DFT-r2SCAN gives Re3Fe2Si3 in #193 a magnetic moment of 0.00 μB per atom. DFT-r2SCAN gives a neutral oxygen monovacancy in Sc3RhO6 in #206 a ΔM_tot per vacancy of 0.00 μ_B. DFT-r2SCAN predicts that Ga2Te3 in #44 has a cell volume per atom of 32.3 A^3/atom. DFT-r2SCAN predicts that the (105) surface of Fe5AlSi4 in P4/mmm (no spin) has an E_surf of 2.32 J/m².